First-principles data

- amorphous In-Ga-Zn-O (In:Ga:Zn = 5:1:6), Zn atom (bonded to 4 O; 2.80 Å from the defect) at interstitial H (charge -1; as a hydroxyl; nearest metals Zn at 2.6 Å, In at 2.7 Å, Ga at 2.8 Å, Zn at 2.8 Å and In at 2.8 Å): HSE06 on r²SCAN geometries (remark: such values missed their lab check; a learned potential made the glass; it may ionize in a larger cell; metals trap two of the electrons, and in HSE06 such forms are almost never as stable as charge +1) QCC C_Q for Zn-67 45.3 MHz